Simulation summary

Q: What does transition-state theory on optB88-vdW//r²SCAN+rVV10 give for the reaction O-H* + AlMe2(OiPr) → O-AlMe(OiPr)* + CH4 (AlMe2(OiPr) = isopropoxodimethylaluminium) on a-SiO2 (4.1 OH/nm²) (supercell area 1.45 nm², p_gas = 10 Pa) (remark: r2SCAN+rVV10 missed its lab check on sticking probabilities; one patch of a glass that a learned potential made; the adsorbed and transition states count from slightly different forms of the surface; the slab has a lower form; with estimated vibrations)?
A: The decadic logarithm of the rate coefficient in s⁻¹ for reaction out of the adsorbed state at 250 °C is 5.1.